Simulation summary

Q: What does DFT-LDA give for HfCr6P4 (P-6m2)?
A: The electronic DOS in a window of about ±0.4 eV centered on the Fermi energy is 1.095 states/eV per atom.

Q: What does r2SCAN meta-GGA give for Sn8GePb7 (P-4) (-2.4% biaxial strain in the (110) plane)?
A: The electronic DOS in a window of about ±0.4 eV centered on the Fermi energy is 0.163 states/eV per atom and the ⟨σ∥⟩ (tension positive) is -1.624 GPa.

Q: What does DFT (PBEsol) give for rhombohedral Y8FeSb3Te4 (R-3m, no. 166)?
A: The electronic DOS in a window of about ±0.4 eV centered on the Fermi energy is 0.556 states/eV per atom.

Q: What does r2SCAN meta-GGA give for monoclinic CeAs5 (P21/m, no. 11) (at 3 GPa)?
A: The electronic DOS in a window of about ±0.4 eV centered on the Fermi energy is 0.695 states/eV per atom and the largest single-site spin moment (m_max) is 0.711 Bohr magnetons.

Task: estimate the N12 result for Ti3Ir2NiIn2Si (Ama2).
Answer: electronic DOS in a window of about ±0.4 eV centered on the Fermi energy 0.501 states/eV per atom

Task: estimate the rVV10 result for trigonal W5Se6Te4 (P-3m1, no. 164).
Answer: electronic DOS in a window of about ±0.4 eV centered on the Fermi energy 0.471 states/eV per atom

Task: estimate the r2SCAN meta-GGA result for Y6In3O2 (I4/mmm).
Answer: electronic DOS in a window of about ±0.4 eV centered on the Fermi energy 0.474 states/eV per atom, Hill-averaged shear modulus GH 34.77 GPa, Hill Young's modulus EH 89.49 GPa, elastic constant C11 111.4 GPa, elastic constant C12 57.66 GPa and elastic constant C13 45.88 GPa

Q: What does v2-sregTM give for monoclinic Ta7VC4 (Pm, no. 6)?
A: The electronic DOS in a window of about ±0.4 eV centered on the Fermi energy is 0.300 states/eV per atom.

Task: estimate the r2SCAN meta-GGA result for Nb2ZrTaW4Si4 (Amm2).
Answer: electronic DOS in a window of about ±0.4 eV centered on the Fermi energy 0.657 states/eV per atom, Hill-averaged shear modulus GH 115.9 GPa, Hill Young's modulus EH 298.5 GPa, polycrystalline Poisson's ratio ν (Hill average) 0.287, isotropic aggregate VP 5.776 km s⁻¹ and shear sound speed (polycrystalline) 3.155 km s⁻¹

Q: What does BLYP give for Cu3SbS4 (P-43m) (P-43m order)?
A: The electronic DOS in a window of about ±0.4 eV centered on the Fermi energy is 0.327 states/eV per atom.

Task: estimate the r2SCAN+D3(BJ) result for NbMo3S3Se5 (P3m1) (at 1 GPa).
Answer: electronic DOS in a window of about ±0.4 eV centered on the Fermi energy 0.215 states/eV per atom

Q: What does HSE06 hybrid DFT give for tetragonal Lu2Cu2S5 (P42/m, no. 84) (on the lattice of La2Cu2S5)?
A: The electronic DOS in a window of about ±0.4 eV centered on the Fermi energy is 0.264 states/eV per atom.

Task: estimate the r2SCAN-L result for TaSe5 (Cmcm) (at 1.5 GPa).
Answer: electronic DOS in a window of about ±0.4 eV centered on the Fermi energy 0.361 states/eV per atom

Q: What does r2SCAN+D3(BJ) give for monoclinic GaAs5 (Cc, no. 9) (at 8 GPa)?
A: The electronic DOS in a window of about ±0.4 eV centered on the Fermi energy is 0.269 states/eV per atom.

Q: What does HSE06 hybrid DFT give for rhombohedral Mo3PtS4Te4 (R3m, no. 160)?
A: The electronic DOS in a window of about ±0.4 eV centered on the Fermi energy is 0.194 states/eV per atom.

Task: estimate the DFT (PBEsol) result for trigonal NbPt4S6Se4 (P3m1, no. 156) (+2.4% uniaxial strain along [11-20]).
Answer: electronic DOS in a window of about ±0.4 eV centered on the Fermi energy 0.244 states/eV per atom